Within BLYP, monoclinic Al₂ScGaO₆ in #8 (remark: doubtful: it includes the strain energy of another functional's geometry) is found to have a mixing enthalpy with respect to C2/m AlGaO₃ and C2/m AlScO₃ of 46.52 meV/atom.